DFT results

splitting of chemisorbed CH2CH into adsorbed C2H2 and a hydrogen adatom on Al-terminated RuAl(100) was studied in RPBE//rev-vdW-DF2, where its activation barrier from the adsorbed reactant equals 1.26 eV.

Within DFT (PBEsol), vacancy-compensated Lu-doped HfO2 (monoclinic, P21/c) with 18.8% Lu on cation sites and 4.69% vacancies on O sites (no applied stress, one SQS realization with cell contents Hf26Lu6O61) (remark: not checked against measurements) is found to have a shortest edge of the pseudocubic cell of 5.159 Å, a middle edge of the pseudocubic cell of 5.182 Å and a longest edge of the pseudocubic cell of 5.305 Å.

An In atom (bonded to 6 O at 2.12 to 2.26 Å) in amorphous oxide with a metal composition of In:Ga:Zn = 2:1:2 (undefected host, quenched structure no. 3) was studied in LAK on r²SCAN geometries (remark: such values missed their lab check, which had only other elements; a learned potential made the glass), where its quadrupole coupling C_Q of ¹¹⁵In equals -83 MHz.

the gas-phase reaction SbH2(OEt) → SbH3 + MeCHO was studied in ωB97M(2)//PBE0-D3(BJ) (remark: not checked against measurements), where its reaction enthalpy at 298 K equals 65.8 kJ/mol.